With r2SCAN+rVV10, we obtain for BaAg2GeTeS3 (P1) an elastic modulus c45 of 1.4 GPa, an elastic modulus c46 of -0.3 GPa and an elastic modulus c56 of -5.5 GPa.